Calculated properties

Task: estimate the r2SCAN meta-GGA result for ScCr2Si6 (C222).
Answer: bulk modulus K 132 GPa

Q: What does r2SCAN meta-GGA give for Nb2InB2 (P4/mbm)?
A: The bulk modulus K is 193 GPa.